Simulation summary

r2SCAN gives the (110) surface of LaZnAl (space group C2/m) (3.9 Å film) an average distance from each atom to its closest neighbor of 2.712 Å, a distance between the top and bottom atomic planes of the slab of 2.488 Å and a separation of the closest pair of atoms of 2.479 Å.

PBEsol gives the (11-20) surface of Ge3Si2C (space group P3m1) (7.4 Å film) an average distance from each atom to its closest neighbor of 2.166 Å, a distance between the top and bottom atomic planes of the slab of 6.758 Å and a separation of the closest pair of atoms of 1.895 Å.

r2SCAN predicts that the (10-10) surface of ZrTiSn (space group P-62m) (19.3 Å film) has an average distance from each atom to its closest neighbor of 2.827 Å, a distance between the top and bottom atomic planes of the slab of 17.70 Å and a separation of the closest pair of atoms of 2.702 Å.

PBEsol predicts that a (11$\bar{2}$0)-oriented surface of Rh$_{3}$Co$_{4}$ (space group R3m) (d$_{slab}$ = 3.9 Å) has an average distance from each atom to its closest neighbor of 2.365 Å, a distance between the top and bottom atomic planes of the slab of 2.488 Å and a separation of the closest pair of atoms of 2.202 Å.

r2SCAN predicts that the (10-10) surface of Ca4In3 (space group R-3) (8.3 Å film) has an average distance from each atom to its closest neighbor of 3.247 Å, a distance between the top and bottom atomic planes of the slab of 7.853 Å and a separation of the closest pair of atoms of 3.163 Å.

r2SCAN gives a (100)-oriented surface of Sc$_{5}$SnBi$_{4}$ (space group I4/m) (d$_{slab}$ = 9.4 Å) an average distance from each atom to its closest neighbor of 2.911 Å, a distance between the top and bottom atomic planes of the slab of 8.900 Å and a separation of the closest pair of atoms of 2.833 Å.

r2SCAN gives a (10$\bar{1}$0)-oriented surface of Ni$_{2}$AuIn (space group P6mm) (d$_{slab}$ = 5.8 Å) an average distance from each atom to its closest neighbor of 2.500 Å, a distance between the top and bottom atomic planes of the slab of 4.303 Å and a separation of the closest pair of atoms of 2.433 Å.

HSE06 gives the (010) surface of Ga3AlSeTe5 (space group Cm) (4.1 Å film) an average distance from each atom to its closest neighbor of 2.492 Å, a distance between the top and bottom atomic planes of the slab of 4.129 Å and a separation of the closest pair of atoms of 2.330 Å.

HSE06+D3 predicts that an ultrathin sheet of indium monotelluride (InTe) (space group R$\bar{3}$m) (3-layer) has an average distance from each atom to its closest neighbor of 2.813 Å, a thickness excluding van der Waals radii of 23.52 Å and an average spacing between adjacent layers of 9.013 Å.

r2SCAN gives a (010)-oriented surface of Y$_{5}$S$_{6}$ (space group C2/m) (d$_{slab}$ = 11.5 Å) an average distance from each atom to its closest neighbor of 2.703 Å, a distance between the top and bottom atomic planes of the slab of 9.998 Å and a separation of the closest pair of atoms of 2.651 Å.

r2SCAN gives a (010)-oriented surface of Ca$_{2}$Pd$_{2}$Bi (space group C2/c) (d$_{slab}$ = 11.3 Å) an average distance from each atom to its closest neighbor of 2.785 Å, a distance between the top and bottom atomic planes of the slab of 9.781 Å and a separation of the closest pair of atoms of 2.639 Å.

PBEsol predicts that a SnK<sub>2</sub>RbSb<sub>3</sub>(010) slab (space group Cm) (t<sub>film</sub> = 4.3 Å) has an average distance from each atom to its closest neighbor of 3.073 Å, a distance between the top and bottom atomic planes of the slab of 4.330 Å and a separation of the closest pair of atoms of 2.710 Å.